First-principles data

AgScSe2 (P-3m1) was studied in r2SCAN, where its average volume per atom equals 22 Å³/atom.
Within r2SCAN, FeRh3Al2 (P4/mmm) is found to have an average volume per atom of 13 Å³/atom.